Task: estimate the DFT-r2SCAN result for MoN (space group P6₃/mmc) (-2.4% biaxial strain in (0001), no Poisson relaxation).
Answer: average nearest-neighbour interatomic distance 2.127 Å, min. Mo–1NN distance 2.108 Å and longest Mo–X distance (X = first-shell neighbor) 2.182 Å

Q: What does DFT-PBEsol give for a two-dimensional (2D) nanosheet of PbSc₂Te₄?
A: The average nearest-neighbour interatomic distance is 2.936 Å, the z_max − z_min of the atomic positions is 10.68 Å, the unit cell dimension a is 4.194 Å and the ⟨d⟩ from the Sc site to its 6 NNs is 2.930 Å.